First-principles data

## C4 Nb1 Si2 Ta1 in P3m1, -1.6% uniaxial deformation along [11-20]
BEEF-vdW results
density of states within about 0.2 eV of the Fermi level: 0.398 states/eV per atom
energy relative to the unstrained cell: 3.362 meV/atom
uniaxial stress, positive in tension: -5.305 GPa

## La-Ni-Sn compound LaNi2Sn in R-3m
DFT (PBEsol) results
density of states within about 0.2 eV of the Fermi level: 0.823 states/eV per atom
mean Fermi velocity: 3.666 10⁵ m/s
shear modulus (Hill average): 34.81 GPa
Young's modulus (Hill average): 92.09 GPa
elastic constant C11: 163.9 GPa
elastic constant C12: 75.09 GPa

## Ta-Ni-Ga compound TaNi6Ga in P-6m2
SCAN+rVV10 results
density of states within about 0.2 eV of the Fermi level: 0.421 states/eV per atom

## Ga2 N1 P1 in R3m, +2% uniaxial deformation along [1-100]
optB88-vdW results
density of states within about 0.2 eV of the Fermi level: 0.074 states/eV per atom

## Ti-Ru compound Ti3Ru in Pm-3n
DFT-LDA results
density of states within about 0.2 eV of the Fermi level: 1.401 states/eV per atom

## yttrium rhodium carbide (YRhC2) in Amm2, +2% uniaxial deformation along [010]
r2SCAN meta-GGA results
density of states within about 0.2 eV of the Fermi level: 0.188 states/eV per atom
mean Fermi velocity: 3.754 10⁵ m/s
energy relative to the unstrained cell: 3.431 meV/atom
uniaxial stress, positive in tension: 4.115 GPa

## titanium gallium silicide (Ti6GaSi) in P-6m2
r2SCAN meta-GGA results
density of states within about 0.2 eV of the Fermi level: 0.628 states/eV per atom

## Ge1 Mg3 N1 in Pm-3m
LDA (VWN) results
density of states within about 0.2 eV of the Fermi level: 0.560 states/eV per atom

## ordered ScTe0.5Se0.5 in P63/mmc
r2SCAN meta-GGA results
density of states within about 0.2 eV of the Fermi level: 0.411 states/eV per atom

## MoP in P-6m2, +3% biaxial strain in the (11-20) plane, other dimensions held
DFT (PBEsol) results
density of states within about 0.2 eV of the Fermi level: 0.420 states/eV per atom
mean Fermi velocity: 5.880 10⁵ m/s
energy relative to the unstrained cell: 44.77 meV/atom
mean in-plane stress, positive in tension: 15.79 GPa

## Ta-Ti-W compound TaTiW8 in P-1
HSE06 hybrid DFT results
density of states within about 0.2 eV of the Fermi level: 0.381 states/eV per atom

## Mg-Ti-Ga compound MgTiGa2 in P4/mmm
r2SCAN meta-GGA results
density of states within about 0.2 eV of the Fermi level: 0.347 states/eV per atom
mean Fermi velocity: 5.595 10⁵ m/s
Drude plasma energy (mean over directions): 4.738 eV
Drude plasma energy (in the basal plane): 4.543 eV
Drude plasma energy (along c): 5.105 eV
resistivity times mean free path, ρλ (mean over directions): 15.34 10⁻¹⁶ Ω m²

## zirconium nickel phosphide (ZrNi2P2) in P-3m1
DFT-LDA results
density of states within about 0.2 eV of the Fermi level: 0.739 states/eV per atom

## Zr-Pt-Pd-Al compound Zr3PtPd2Al3 in P-62m
DFT (PBEsol) results
density of states within about 0.2 eV of the Fermi level: 0.664 states/eV per atom
shear modulus (Hill average): 40.48 GPa
Young's modulus (Hill average): 111.5 GPa
elastic constant C11: 212.5 GPa
elastic constant C12: 89.47 GPa
elastic constant C13: 150.2 GPa

## Ti2WIn in P4/mmm, +3% uniaxial strain along [110], other dimensions held
optB86b-vdW results
density of states within about 0.2 eV of the Fermi level: 0.684 states/eV per atom
mean Fermi velocity: 3.176 10⁵ m/s
energy relative to the unstrained cell: 11.65 meV/atom
uniaxial stress, positive in tension: 7.146 GPa

## barium scandium copper germanide (BaScCu2Ge2) in P-3m1, fixed BaYCu2Ge2 cell
HSE06 hybrid DFT results
density of states within about 0.2 eV of the Fermi level: 0.344 states/eV per atom